initially bare amorphous InGaZnO4, after replacing 1.7 O per nm² by 2 Br each, 1.16 nm² cell; r²SCAN+rVV10 (remark: one patch of a glass that a learned potential made); q_Ga from Bader analysis before modification, averaged over surface Ga that will bond to 1 added Br: 1.90 e; average Bader charge on surface Ga atoms with 1 added Br, after surface modification: 1.78 e; initial mean bond distance to back-bonded O neighbors, intact bonds, for surface Ga that takes up 1 added Br: 1.882 Å; average length of the unbroken Ga–O back bonds after surface modification, for surface Ga atoms with 1 added Br attached: 1.855 Å
surface reaction CHCHCHCCH(ad) → CHCHCCH(ad) + CH(ad) on Si-terminated MoSi<sub>2</sub>(10-11) (hexagonal phase); optB88-vdW//rev-vdW-DF2 (remark: not checked against measurements); ΔE<sub>rxn</sub> (species adsorbed separately): -0.16 eV
adsorbate-free Mo(110), Co atom (in C6H5CoO; bonded to 6 C, and to 2 Mo of the surface) of the adsorbed product of the step CoCp(CO)2 → Co(C5H5)(CO)* + CO*, adsorption density 0.89 nm⁻²; RPBE ΔSCF on r²SCAN+rVV10 geometries (remark: not checked against measurements; the product may have lower forms; less sure for a transition metal in a compound); core-level Co 2p3/2 binding-energy shift (relative to Co bonded to 7 C in gaseous CoCp(CO)2, after adding the adsorbate-free surface's work function): -3.02 eV
step in which adsorbed CH<sub>3</sub>CH(CH<sub>3</sub>)NC and adsorbed O react to give adsorbed CH<sub>3</sub>CH(CH<sub>2</sub>)NC and adsorbed OH on Ni(111); rev-vdW-DF2 (remark: not checked against measurements); ΔE<sub>rxn</sub> (species adsorbed separately): 0.60 eV
α-quartz SiO<sub>2</sub> (space group P3<sub>2</sub>21), substitutional cadmium impurity at the silicon site, μ<sub>tot</sub>(q = 0) = 0 μB, μ<sub>tot</sub>(q = -1) = 1 μB; DD-r²SCAN (remark: it has rearranged away from the named sites; a lower electronic state was found; such values missed their lab check); lattice relaxation energy in charge state 0, starting from the relaxed structure of charge state -1: 4.05 eV; lattice relaxation energy in charge state -1, starting from the relaxed structure of charge state 0: 5.65 eV
β-Si3N4(0001) with 6.0 OH and 6.0 NH per nm², (cyclopentadienyl)trimethoxohafnium adsorbed, 1.50 nm² cell, gas at 10 Pa; transition-state theory on HSE06-D3(BJ)//r²SCAN+rVV10 (remark: not checked against measurements; the slab has a lower form); log10 of the equilibrium fractional coverage by the intact molecule at 250 °C, ignoring reactions: -6.7
the gas-phase dissociative electron attachment e⁻ + SiH3(dmae) → SiH2(dmae)⁻ + H, dmae: 2-dimethylaminoethoxo; B2GP-PLYP-D3(BJ)//ωB97X-D3(BJ) (remark: not checked against measurements); 0 K thermochemical threshold energy: 2.72 eV
loss of Br⁺ from gas-phase GeFBr<sub>2</sub>⁺ leaving neutral GeFBr; ωB97M-V//ωB97X-D3(BJ) (remark: not checked against measurements); E<sub>diss</sub> at 0 K: 4.34 eV
gas-phase dissociative electron attachment e⁻ + GeMe3(OMe) → GeMe3⁻ + OCH3; r²SCAN-D4//ωB97X-D3(BJ) (remark: not checked against measurements); 0 K thermochemical threshold energy: 2.62 eV
gaseous HNCO, name: isocyanic acid; r²SCAN-D4//ωB97X-D3(BJ) (remark: this method's mean absolute error is over its lab check's limit); VIE: 11.56 eV
amorphous indium gallium zinc oxide with an atomic ratio of In:Ga:Zn = 1:3:2, In atom (bonded to 5 O at 2.03 to 2.40 Å), no defects, quench #1; r²SCAN with semicore states (remark: such values missed their lab check, which had only other elements; a learned potential made the glass); ¹¹⁵In quadrupolar coupling constant C_Q: -287 MHz
Si0.5Ge0.5(100)-(2×1), with one Cl on each dimer atom, etch step (*Ge)(*Si)(*SiCl)GeCl + HCl(g) → (*Ge)(*Si)GeCl2 + *SiHCl (HCl breaking the Ge-Si dimer bond), at the Ge that starts bonded to Cl at 2.16, Si at 2.41, Si at 2.47 and Ge at 2.44 Å, whose 2.47 Å bond breaks, 1.22 nm² cell; HSE06-D3(BJ)//r²SCAN+rVV10 (remark: its k-points omit Γ, so the gap may be too wide; one random arrangement of the alloy); calculated thin-slab energy gap before the reaction step, taking surface states into account: 1.89 eV; slab valence band maximum (VBM) including surface states, relative to vacuum, before reaction: -6.56 eV; pre-reaction lowest unoccupied energy level of the slab with respect to vacuum: -4.67 eV; calculated electronic gap of the thin slab model at the TS geometry, counting surface states: 1.60 eV; calculated band gap of the thin slab with adsorbed products, including surface states: 1.94 eV
polar Pca2₁ phase of Hf<sub>0.5</sub>Zr<sub>0.5</sub>O<sub>2</sub> with 3.12 cat.% Zn and compensating vacancies on 1.56% of O sites, (001) growth plane, 0% biaxial strain, disorder represented by a single quasi-random Zr<sub>16</sub>Hf<sub>15</sub>ZnO<sub>63</sub> supercell; r²SCAN+rVV10; density: 8.065 g/cm3; effective polar phonon wavenumber: 305 cm^-1
a-InZnO (In:Zn = 5:1), In atom (neighbours O at 2.01, 2.10, 2.18, 2.22 and 2.22 Å; nearest metal Zn at 2.99 Å; 5.12 Å from the defect) at an O vacancy (charge +1; the missing O was bonded to 3 In; nearest metals In at 2.3 Å, In at 2.4 Å, In at 2.8 Å, In at 3.0 Å and In at 3.2 Å); LAK on r²SCAN geometries (remark: a learned potential made the glass; it may ionize in a larger cell; this form is never the stable one in HSE06); l = 0 component of the spin population in the atom's PAW augmentation sphere: 0.003 electrons; p contribution to the atom's net spin in its projector augmented-wave (PAW) sphere: 0.001 electrons; d contribution to the atomic spin moment inside the PAW sphere: 0.000 electrons
wurtzite AlN co-doped with Ca (16.7% of cation sites) and Si (16.7% of cation sites), (0001) growth plane, 0% biaxial strain, disorder represented by a single quasi-random Al<sub>32</sub>Ca<sub>8</sub>Si<sub>8</sub>N<sub>48</sub> supercell; DFT-LDA (remark: the same calculation in r2SCAN+rVV10 missed its lab check); kt²: 5.8 %
I⁻ production by DEA to gas-phase SiCl<sub>2</sub>BrI with SiCl<sub>2</sub>Br as the neutral fragment; r²SCAN-D4//ωB97X-D3(BJ) (remark: not checked against measurements); 0 K thermochemical threshold energy: -0.09 eV
one Ru adatom on free-standing monolayer 1H-MoS<sub>2</sub> with two S vacancies, one per face at the closest possible separation, under 4% biaxial tensile strain, at the transition state for crossing the sheet; r²SCAN+rVV10; vertical distance from the sheet midplane: 0.00 Å; Bader partial charge of ruthenium: -0.37 e; shortest Ru–Mo interatomic distance: 2.33 Å; E<sub>def</sub> of the sheet: 1.75 eV
substrate-free HfO<sub>2</sub> film with a thickness of 8 cation layers, cut parallel to the (110) plane of the polar Pca21 crystal, polarization along c, HF adsorbed on both sides, 1 per side per 36 Å² surface cell; r²SCAN+rVV10 (remark: not checked against measurements); vertical distance from cation layer 1 to cation layer 2, counted from the surface and averaged over the upper and lower faces: 1.449 Å; vertical distance from cation layer 2 to cation layer 3, counted from the surface and averaged over the upper and lower faces: 2.117 Å; vertical distance from cation layer 3 to cation layer 4, counted from the surface and averaged over the upper and lower faces: 1.541 Å; vertical distance from cation layer 4 to cation layer 5, counted from the surface and averaged over the upper and lower faces: 2.070 Å
MgO, substitutional phosphorus impurity at the magnesium site, q = +3, n<sub>def</sub> = 1 × 10²⁰ cm⁻³, no scattering by free carriers; HSE06 (partly with r²SCAN force constants) + T-matrix and Boltzmann transport (remark: the same calculation in r2SCAN missed its lab check on dopants that give free carriers; the defect's scattering is probably a little low); average defect scattering rate of 2 THz phonons from the force-constant difference alone: 0.94 ns⁻¹; average defect scattering rate of 3 THz phonons from the force-constant difference alone: 3.9 ns⁻¹; average defect scattering rate of 4 THz phonons from the force-constant difference alone: 12 ns⁻¹; average defect scattering rate of 6 THz phonons from the force-constant difference alone: 120 ns⁻¹; average defect scattering rate of 8 THz phonons from the force-constant difference alone: 130 ns⁻¹; average defect scattering rate of 12 THz phonons from the force-constant difference alone: 200 ns⁻¹
Si(100)-(2×1) with one OH and one H on each dimer (OH all on the same side of the row) and adsorbed SiH<sub>2</sub>, intact molecule, surface coverage 0.85 nm^-2; r²SCAN+rVV10 (remark: not checked against measurements; at best metastable, as a reacted form is lower in r2SCAN+rVV10); E<sub>ads</sub> (negative for stable adsorption): -1.57 eV
reaction Al(CH3)* + H* → Al* + CH4* on Al-terminated θ-CuAl2(001); RPBE//rev-vdW-DF2 (remark: a lower minimum lies just before the saddle); transition-state energy relative to the separately adsorbed reactants: 1.43 eV
reaction Ru(PhEt)(chd)* → Ru(cyclo[C(CH2CH2)CHCHCHCHCH])(chd)* + H* on Ru(10-15), PhEt: ethylbenzene, chd: 1,3-cyclohexadiene; r²SCAN+rVV10//rev-vdW-DF2 (remark: the same calculation in rev-vdW-DF2 missed its lab check); saddle-point energy with respect to the gaseous reactant: -5.71 eV
amorphous indium gallium zinc oxide with an atomic ratio of In:Ga:Zn = 4:2:3, In atom (bonded to 5 O; 3.13 Å from the defect) at interstitial H (charge -1; as H on metal; nearest metals Zn at 1.6 Å, In at 1.9 Å, In at 2.4 Å, In at 3.1 Å and In at 3.2 Å); r2SCAN meta-GGA (remark: such values missed their lab check, which had only other elements; a learned potential made the glass; usually not the lowest form at this charge; includes a lasting rearrangement of the glass); ¹¹⁵In quadrupolar coupling constant C_Q: 136 MHz; EFG tensor asymmetry: 0.44
amorphous In-Ga-Zn oxide (In:Ga:Zn = 3:2:1), O atom (bonded to 3 In and 1 Zn; 3.95 Å from the defect) at interstitial H (charge -1; as a hydroxyl; nearest metals Zn at 2.3 Å, In at 2.5 Å, Ga at 2.6 Å, In at 2.8 Å and In at 3.4 Å); r2SCAN meta-GGA (remark: not checked against measurements; a learned potential made the glass; it may ionize in a larger cell; metals trap two of the electrons, and in HSE06 such forms are almost never as stable as charge +1; without the cell's charged background, about 0.2 eV higher per unit of positive charge; with the core hole its sign may differ); initial-state ΔBE(O 1s) vs. the O mean in the defect-free film: 0.26 eV; O 1s binding energy shift in the initial-state approximation, relative to the same atom without the defect: 0.16 eV